{"compound": "a-SiO2 (4.1 OH/nm²)", "system": "band of the O-H stretch of OH bonded to Si (one mode per cell) at the reacting site before the step (O)2Hf(NEtMe)2* + H2O → (O)2Hf(NEtMe)(OH)* + HNEtMe (earlier: Hf(NEtMe)4 binds at O-H and loses NEtMe as HNEtMe, then the grafted group loses NEtMe as HNEtMe to another O-H), slab model with a cell area of 1.5 nm²", "method": "PBEsol", "remark": "not checked against measurements; one small patch, and a learned potential made the glass; rough, from few k-points", "I_IR per cell (in-plane, x + y) [km/mol]": 36}